We ran r²SCAN molecular dynamics on a recoil event initiated on the nitrogen sublattice of N4 Si3 (β-Si$_3$N$_4$, PKA off the threefold axes and bonded to 3 Si, 182-atom supercell, 0 K, recoil direction [-0.28 -0.4 0.68 1], 27° from the direction to a bonded neighbor, impact parameter 0.5 Å with the N atom 2.8 Å ahead, single trajectory, PKA energy 27.1 eV) and found that its distance of the struck atom from its site (at 26.26 fs) is 2.71 Å, its distance of the struck atom from its site (at 39.96 fs) is 3.66 Å, its distance of the struck atom from its site (at 58.09 fs) is 4.60 Å, its distance of the struck atom from its site (at 88.11 fs) is 4.92 Å, its distance of the struck atom from its site (at 130.17 fs) is 4.80 Å and its distance of the struck atom from its site (at 196.84 fs) is 4.86 Å.

When a recoil event initiated on the germanium sublattice of cubic ordered Si$_{0.5}$Ge$_{0.5}$ (F$\bar{4}$3m, No. 216) (single 20.6 eV recoil along [1 0.08 0.09] in a 144-atom cell at 0 K, 4-fold Si coordination, launched 55° from the vector to a bonded neighbour, initial line of flight passing 1.4 Å from the Si atom 4.4 Å ahead) is calculated with r²SCAN molecular dynamics, the distance of the struck atom from its site (at 667.76 fs) is 5.59 Å.

We ran r²SCAN molecular dynamics on a recoil event initiated on the nitrogen sublattice of hexagonal Al1 N1 (P6$_3$mc, No. 186) (B4 (wurtzite) structure, knock-on atom with 4 bonds to Al, 192-atom box at 0 K, knock-on direction [-1 0.57 0.43 0.55], 33° from aiming at a first neighbour, Al atom at forward distance 1.6 Å and lateral offset 1.0 Å, one simulation with 20.6 eV initial kinetic energy) and found that its distance of the struck atom from its site (at 26.38 fs) is 2.25 Å, its distance of the struck atom from its site (at 39.42 fs) is 2.53 Å, its distance of the struck atom from its site (at 60.47 fs) is 2.90 Å, its distance of the struck atom from its site (at 88.54 fs) is 3.31 Å, its distance of the struck atom from its site (at 130.65 fs) is 4.12 Å and its distance of the struck atom from its site (at 197.31 fs) is 4.51 Å.

We ran r²SCAN molecular dynamics on a recoil event initiated on the oxygen sublattice of Al2 O3 (corundum phase, site bonded to 4 aluminum atoms, 190-atom box at 0 K, one simulation with 24.8 eV transferred to the atom, knock-on in the [-0.2 -0.8 1 -0.17] direction, 61° from head-on with a bonded neighbor, initial line of flight missing the aluminum atom 3.1 Å ahead by 0.9 Å) and found that its distance of the struck atom from its site (at 28.36 fs) is 2.41 Å, its distance of the struck atom from its site (at 43.68 fs) is 2.53 Å, its distance of the struck atom from its site (at 61.85 fs) is 2.69 Å, its distance of the struck atom from its site (at 95.3 fs) is 2.37 Å, its distance of the struck atom from its site (at 140.3 fs) is 2.38 Å and its distance of the struck atom from its site (at 207.8 fs) is 2.68 Å.

We ran r²SCAN molecular dynamics on a recoil event initiated on the silicon sublattice of cubic Si (Fd$\bar{3}$m, No. 227) (single 22.6 eV recoil along [-1 0.19 0] in a 144-atom cell at 0 K, 4-fold Si coordination, launched 47° from the vector to a bonded neighbour, initial line of flight passing 1.5 Å from the Si atom 4.3 Å ahead) and found that its distance of the struck atom from its site (at 3.64 fs) is 0.45 Å, its distance of the struck atom from its site (at 5.51 fs) is 0.67 Å, its distance of the struck atom from its site (at 7.46 fs) is 0.89 Å, its distance of the struck atom from its site (at 11.63 fs) is 1.34 Å, its distance of the struck atom from its site (at 17.2 fs) is 1.89 Å and its distance of the struck atom from its site (at 25.25 fs) is 2.67 Å.

We ran r²SCAN molecular dynamics on a recoil event initiated on the carbon sublattice of cubic C1 Si1 (F$\bar{4}$3m, No. 216) (primary knock-on atom with 4 bonds to Si, initial kinetic energy 20.6 eV, directed along [0.17 -1 0.01], 48° from head-on with a bonded neighbor, aimed 0.7 Å wide of the C atom 4.3 Å ahead, one 184-atom simulation at 0 K) and found that its distance of the struck atom from its site (at 269.95 fs) is 3.34 Å.

When a recoil event initiated on the magnesium sublattice of cubic Mg1 O1 (Fm$\bar{3}$m, No. 225) (single 81 eV recoil along [-1 -0.15 0.14] in a 184-atom cell at 0 K, 6-fold O coordination, launched 12° from the vector to a bonded neighbour, initial line of flight passing 0.4 Å from the O atom 2.0 Å ahead) is calculated with r²SCAN molecular dynamics, the distance of the struck atom from its site (at 386.69 fs) is 4.62 Å and the distance of the struck atom from its site (at 577.93 fs) is 4.51 Å.

We ran r²SCAN molecular dynamics on a recoil event initiated on the oxygen sublattice of Hf1 O2 (192-atom monoclinic baddeleyite cell at 0 K, a < b < c setting, β = 99°, one event with 20.6 eV transferred to an atom bound to 4 Hf, knocked approximately 3° away from [001] and 50° away from a bonded neighbour, with the O atom 2.6 Å ahead lying 0.2 Å off the initial line of flight) (remark: may be off, as a trajectory didn't conserve energy well) and found that its distance of the struck atom from its site (at 2.88 fs) is 0.45 Å, its distance of the struck atom from its site (at 3.62 fs) is 0.56 Å, its distance of the struck atom from its site (at 5.98 fs) is 0.89 Å, its distance of the struck atom from its site (at 8.74 fs) is 1.22 Å, its distance of the struck atom from its site (at 12.18 fs) is 1.53 Å and its distance of the struck atom from its site (at 19.37 fs) is 2.02 Å.

We ran r²SCAN molecular dynamics on a recoil event initiated on the germanium sublattice of cubic Ge (Fd$\bar{3}$m, No. 227) (one simulation of a primary knock-on atom with 4 bonds to germanium, 0 K cell of 144 atoms, launched with 11.9 eV roughly 3° off [111] and 3° from head-on toward a bonded neighbor, launch line passing 0.1 Å from the germanium atom 2.5 Å ahead) and found that its distance of the struck atom from its site (at 7.06 fs) is 0.39 Å, its distance of the struck atom from its site (at 9.18 fs) is 0.50 Å, its distance of the struck atom from its site (at 13.87 fs) is 0.72 Å, its distance of the struck atom from its site (at 20.29 fs) is 0.90 Å, its distance of the struck atom from its site (at 26.59 fs) is 0.94 Å and its distance of the struck atom from its site (at 41.08 fs) is 0.84 Å.

We ran r²SCAN molecular dynamics on a recoil event initiated on the arsenic sublattice of cubic As1 Ga1 (F$\bar{4}$3m, No. 216) (single 22.6 eV recoil along [-0.2 -1 -0.57] in a 144-atom cell at 0 K, 4-fold Ga coordination, launched 29° from the vector to a bonded neighbour, initial line of flight passing 1.2 Å from the Ga atom 2.1 Å ahead) and found that its distance of the struck atom from its site (at 5.76 fs) is 0.44 Å, its distance of the struck atom from its site (at 8.83 fs) is 0.66 Å, its distance of the struck atom from its site (at 12.08 fs) is 0.88 Å, its distance of the struck atom from its site (at 17.65 fs) is 1.20 Å, its distance of the struck atom from its site (at 26.4 fs) is 1.60 Å and its distance of the struck atom from its site (at 40.6 fs) is 2.19 Å.